DFT results

crystal	space group	method	remark	formation energy per atom [eV/atom]
Na5H4F	C2/m	DFT (PBEsol)	-	-0.71
K4GaBr5	I4	DFT (PBEsol)	-	-1.59
Ge3Si2C3	Fmm2	DFT-LDA	doubtful: it includes the strain energy of another functional's geometry	0.33
HgCd3S3Se	R3m	hybrid DFT (HSE06)	-	-0.65
cubic FeIr7	#225	SCAN	not the ground state; doubtful: it includes the strain energy of another functional's geometry	-0.05
orthorhombic Ba3Cu2O5	#71	hybrid DFT (HSE06)	-	-1.78
trigonal Ge9Si2Sn	#156	DFT-LDA	-	0.05
hexagonal Al3CoLa3Si2	#189	DFT-LDA	-	-0.59
In5PAs2Sb2	C2/m	DFT (PBEsol)	-	-0.02
monoclinic Ba4Bi4CdMg	#8	DFT (r2SCAN)	-	-0.99
Ba2PtO4	Pbam	optB86b-vdW	-	-1.97
InAl4As3Sb2	Imm2	DFT (PBEsol)	-	-0.23
tetragonal Ge2TaTi3	#107	DFT (PBEsol)	-	-0.58
orthorhombic MoTi	#74	DFT (PBEsol)	-	-0.13
tetragonal AgBaSn	#129	PET-OMat-S (machine-learned potential)	-	-0.46
orthorhombic Rh5Ta3	#38	hybrid DFT (HSE06)	-	-0.65
hexagonal NiSnZr	#186	DFT (r2SCAN)	-	-0.65
Zn4AlGa3P4O4	P1	DFT (r2SCAN)	-	-1.04
orthorhombic GeO4Ti	#18	DFT (PBEsol)	-	-2.40
rhombohedral Cd7S2Se2Te3	#160	hybrid DFT (HSE06)	-	-0.66
monoclinic Ag2BaPd4Sr3	#5	vdW-DF-cx	doubtful: it includes the strain energy of another functional's geometry	-0.50
tetragonal GeTiV	#139	DFT-LDA	doubtful: it includes the strain energy of another functional's geometry	-0.62
monoclinic SeSnTeZn	#6	MS1	-	-0.29
AgCu2AsSe4	Pmn21	DFT (r2SCAN)	-	-0.17